Calculated properties

Q: What does DFT-r2SCAN give for interstitial Ta in monoclinic HfO2 (space group P21/c) (net spin 0 μB at charge +1 and 1 μB at charge 0) (remark: such values missed their lab check)?
A: The lattice relaxation energy in charge state +1, starting from the relaxed structure of charge state 0 is 0.75 eV, the Huang–Rhys factor in charge state +1, starting from the geometry of charge state 0 is 28, the effective harmonic phonon energy of the q = +1 potential energy curve in the +1/0 configuration coordinate diagram is 19 meV and the effective harmonic phonon energy of the q = 0 potential energy curve in the +1/0 configuration coordinate diagram is 23 meV.

Q: What does r2SCAN-D4//PBE0-D3(BJ) give for the gas-phase reaction TiF4 + H2S → TiF3(SH) + HF (remark: not checked against measurements; the saddle lies below the separated products; the barrier from the reactants' complex may be much higher)?
A: The ΔH^‡ at 298 K for one step, referenced to isolated reactants is 64.2 kJ mol⁻¹.